Computed values

Q: What does r2SCAN with HSE06 band edges give for a W atom occupying a La lattice site in cubic La₂O₃ (Wyckoff 24d, CN = 6 (O), d_avg = 2.45 Å, optimal growth conditions for incorporation, μ_W = μ_W(element) + (0 eV), μ_La = μ_La(element) + (-3.49 eV)) (remark: not checked against measurements)?
A: The formation energy with the Fermi level at midgap is -0.23 eV.